DFT results

| compound | symmetry | case | theory | remark | result |
|---|---|---|---|---|---|
| TaNb₂Ge₆ | C222 | Hf substitutional on Ta (Hf_Ta), 1/4 substitution | r²SCAN+SOC | - | average DOS within approximately ±0.4 eV of the Fermi level 0.313 states/eV per atom |
| ErV₂Ga₄ | I4/mmm | - | v2-sregTM | - | average DOS within approximately ±0.2 eV of the Fermi level 1.192 states/eV per atom; spin polarisation near the Fermi level -58.56 %; maximum local spin moment 2.858 μ_B |
| W₂TiMoTe₈ | P6̄m2 | neutral antisite Mo on the Te sublattice (Mo_Te) (site 2 of 4), supercell size: 36 atoms | HSE06 | - | average DOS within approximately ±0.4 eV of the Fermi level 0.199 states/eV per atom |
| Al5P2Sb3 | R3m | - | r2SCAN | - | a 4.168 Å; c-axis lattice parameter 51.23 Å |
| ZrCoC | P6̄2m | neutral interstitial C (Cᵢ), supercell size: 27 atoms | r2SCAN | - | average DOS within approximately ±0.4 eV of the Fermi level 0.319 states/eV per atom; spin polarisation near the Fermi level 5.54 %; total spin moment per cell 8.841 μ_B; maximum local spin moment 1.300 μ_B |
| Sr₃Pt₄Zn₄ | I4̄2m | neutral interstitial C (Cᵢ), supercell size: 33 atoms | r²SCAN+SOC | - | average DOS within approximately ±0.4 eV of the Fermi level 0.362 states/eV per atom |
| H₂MnOCl₂ | Pnma | N substitutional on O (N_O), 1/8 substitution | HSE06 | - | calculated widest DOS gap near the Fermi level E_F 2.522 eV; calculated E_gap (HOMO-LUMO) 2.522 eV; total spin moment per cell 39 μ_B; maximum local spin moment 4.404 μ_B |
| SnSi₇ | I4̄2m | Sb substitutional on Sn (Sb_Sn), 1/4 substitution | SCAN | doubtful: it includes the strain energy of another functional's geometry | substitutional energy 0.6 eV |
| PtAl₃ | Cmcm | neutral Pt monovacancy (V_Pt), 32-atom supercell, Al-rich conditions | r2SCAN | - | ΔE_f 1.3 eV |
| Cs₆Tl₃Ti₃Br₁₆Cl₂ | Cm | near configuration | r2SCAN | - | total spin moment per cell 3 μ_B; maximum local spin moment 0.919 μ_B |
| Cd₂Zn₂SeTe₃ | P4̄m2 | Sb substitutional on Te (Sb_Te) (next to 2 Cd and 2 Zn), 1/12 substitution | LDA | doubtful: it includes the strain energy of another functional's geometry | substitutional energy 1.3 eV |
| β-MgMoO₄ | - | Te substitutional on Mg (Te_Mg) (site 2 of 2), 1/8 substitution | HSE06 | - | a 10.66 Å; unit-cell parameter b 9.285 Å; c-axis lattice parameter 7.036 Å; mean dopant–neighbour distance over the 6 closest atoms 2.382 Å; per-atom volume change ΔV/V_0 3.563 % |
| Rb₂RhF₆ | P3̄m1 | - | r²SCAN+rVV10 | - | maximum local spin moment 0.650 μ_B |
| Nb2Co3Sn | - | (10-10) film, about 9 Å thick (on the ordered crystal's own axes), with Pt for the outermost Co | PBEsol | - | average DOS within approximately ±0.2 eV of the Fermi level 1.300 states/eV per atom |
| (110) VW₃Cr₄ surface | P4/mmm | 8.4 Å thick | PBEsol | - | work function φ 4.9 eV |
| MoPt₂Ge₃ | Pmc2₁ | neutral Pt monovacancy (V_Pt) (10-fold site), 24-atom supercell, referenced to the pure elements | HSE06 | doubtful: it includes the strain energy of another functional's geometry | ΔE_f 2.1 eV |
| Zn₃Al | I4/mmm | neutral Al monovacancy (V_Al), supercell size: 32 atoms | BEEF-vdW | - | average DOS within approximately ±0.4 eV of the Fermi level 0.331 states/eV per atom |
| Sc3GaO6 | R-3 | Pb substituting for Sc, 1 in 12 | WC | - | total spin moment per cell 0.961 μ_B; maximum local spin moment 0.214 μ_B |
| BaInP | - | slab model of the (100) surface, with a thickness of about 8 Å, orientation given in the ordered crystal's own axes | HSE06 | - | calculated band-gap energy 0.0 eV |
| (101̄0) CoNi₂Zn surface | R3̄m | 5.1 Å thick | PBEsol | - | total magnetic moment per atom 0.7 μ_B/atom |
| Sc₃Ir₃BGe₂ | P31m | neutral interstitial B (Bᵢ), supercell size: 27 atoms | r2SCAN | - | average DOS within approximately ±0.4 eV of the Fermi level 0.276 states/eV per atom |
| (100) In₂PAs surface | Pmn2₁ | 10.6 Å thick | r2SCAN | - | electron affinity 4.0 eV |
| Ge | P-3m1 | Ti substituting for Ge, 1 in 36 | r²SCAN50 | - | calculated widest DOS gap near the Fermi level E_F 3.015 eV; calculated E_gap (HOMO-LUMO) 3.015 eV |
| (110) MnPd₂In surface | Fm3̄m | 8.9 Å thick | HSE06 | - | work function φ 4.4 eV |